| formula | symmetry | theory | result |
|---|---|---|---|
| monoclinic PtTe4V | P2/m | DFT-HSE06 | calculated bandgap energy 0.00 eV |
| monoclinic Ca2CrO6Ru | P21/c | r2SCAN+U | mh at 13° to [001] 3.8 m₀; m*h,b 4.2 m₀; effective mass of holes at 13° to the bc-plane normal 5.2 m₀ |
| hexagonal B4NbTi | P6/mmm | DFT-r2SCAN | volume-normalised absorption cross-section of a small spherical particle in water over 400–700 nm 17 μm²/μm³; volume-normalised absorption cross-section of a small spherical particle in water over 700–1350 nm 5.5 μm²/μm³ |
| rhombohedral B2H8KTl | R-3m | DFT-r2SCAN | DOS effective mass md* of the conduction band 2.1 m₀; effective density of states for electrons at T = 300 K 7.9e+19 cm^-3; E_CB2 − E_CB1 0.90 eV; mh* 1.0 m₀; hole density-of-states effective mass 0.97 m₀; effective DOS Nv (T = 300 K) 2.4e+19 cm^-3 |
| orthorhombic Co6HfZn5 | Cmmm | DFT-r2SCAN | principal EFG component Vzz at the Hf site -5.28 ×10²¹ V/m²; η of the EFG at Hf 0.05; Hf quadrupolar coupling magnitude 430 MHz; highest zero-field quadrupole resonance frequency of the Hf nuclei 92.2 MHz |
| Zr2Cr3Fe | Amm2 | DFT-r2SCAN | N_4d(EF) of Zr in states/(eV·Zr atom) 0.80; N_3d(EF) of Cr in states/(eV·Cr atom) 0.73; N_3d(EF) of Fe in states/(eV·Fe atom) 0.64 |
| Ti2FeRu | Fm-3m | DFT-r2SCAN | titanium 3d occupation number per atom 2.8; EF-referenced center of mass of the occupied Ti 3d partial DOS -2.61 eV; iron 3d occupation number per atom 7.0; EF-referenced center of mass of the occupied Fe 3d partial DOS -1.90 eV; ruthenium 4d occupation number per atom 7.4; EF-referenced center of mass of the occupied Ru 4d partial DOS -3.28 eV |
| monoclinic Cd2Cs3Ge2Rb | Pm | r2SCAN shifted to the HSE06 gap | calculated E_onset − Eg 0.11 eV; direct absorption onset at α = 10 μm⁻¹ 1.56 eV; direct optical absorption coefficient α at λ = 589 nm 36 per μm; ideal solar cell efficiency for a 0.5 μm thick absorber with direct absorption only 17.2 % |
| triclinic C10H8Cl2O4 | P-1 | r2SCAN+rVV10 shifted to the HSE06 gap | real part of the refractive index at 589 nm with the electric field 18° off the a axis 1.57; refractive index n at 29° from [010] (λ = 589 nm) 1.85; principal index of refraction at λ = 589 nm with vibration direction 18° from c 1.95 |
| monoclinic Ba5Cr3O13 | P21 | r2SCAN+U | Pugh's ratio B/G 2.32; longitudinal sound velocity 4.34 km s⁻¹; speed of sound (transverse waves) 2.27 km s⁻¹; mean sound speed 2.54 km s⁻¹; ΘD 291 K; theoretical minimum κL 0.73 W/m·K |
| monoclinic F6Sn2Zn | C2/m | r2SCAN+rVV10 shifted to the HSE06 gap | real part of the refractive index at 589 nm with the electric field 5° off the a axis 1.80; index of refraction at 589 nm almost perpendicular to the ab-plane 1.85; index of refraction along b at a wavelength of 589 nm 1.94 |
| triclinic C12H12ClCuN5O6 | P-1 | r2SCAN+rVV10 | nitrogen 2p occupation number per atom 3.5; occupied N 2p band center relative to the valence band maximum -4.77 eV; hydrogen 1s occupation number per atom 0.6; occupied H 1s band center relative to the valence band maximum -6.26 eV; chlorine 3p occupation number per atom 1.4; occupied Cl 3p band center relative to the valence band maximum -8.24 eV |